DFT results

With r²SCAN, we obtain for Sb-site Ge (Ge_Sb) in SrCuSb (space group P6_3/mmc) (site fraction 1/8) an a of 4.468 Å, a length of lattice vector c of 8.972 Å, an average distance from the impurity site to the 3 nearest atoms of 2.438 Å and a relative variation of the volume per atom of -1.145 %.